DFT results

formula	space group	system	method	remark	result
Cu8Pt3	C2/m	neutral Cu-on-Pt antisite defect (Cu_Pt) (next to 11 Cu and 1 Pt), 33-atom cell	PBEsol	-	density of states N(E) averaged over approximately E_F ± 0.4 eV 0.354 states/eV per atom
AlB2-type tantalum diboride	-	-	HSE06	-	density of states N(E) averaged over approximately E_F ± 0.4 eV 0.271 states/eV per atom
Ga3In3N4As2	Cm	neutral In vacancy defect (Vac_In) (next to 1 N), 36-atom cell	HSE06	-	density of states N(E) averaged over approximately E_F ± 0.4 eV 0.061 states/eV per atom
Sn5In4	I4/mmm	-	r2SCAN+rVV10	doubtful	density of states N(E) averaged over approximately E_F ± 0.4 eV 0.446 states/eV per atom
RuCs2Cl5Br	I4mm	-	r2SCAN	-	density of states N(E) averaged over approximately E_F ± 0.4 eV 0.367 states/eV per atom; electron spin polarization in an energy window around E_F -99.78 %; maximum local spin moment 1.507 μ_B
BaMg6Ga4	P-6m2	neutral Mg vacancy (12-fold site), 33-atom cell	MS1	-	density of states N(E) averaged over approximately E_F ± 0.4 eV 0.329 states/eV per atom
AlNb2Ta	P4/mmm	Mn-on-Ta substitution (Mn_Ta), 1 in 8	r2SCAN+rVV10	-	density of states N(E) averaged over approximately E_F ± 0.4 eV 0.684 states/eV per atom
Na2MoF6	P-31m	neutral Mo-on-Na antisite, 27-atom cell	PBEsol	-	density of states N(E) averaged over approximately E_F ± 0.4 eV 0.366 states/eV per atom; electron spin polarization in an energy window around E_F 99.89 %; net spin magnetization integrated over the cell 11 μ_B; maximum local spin moment 1.961 μ_B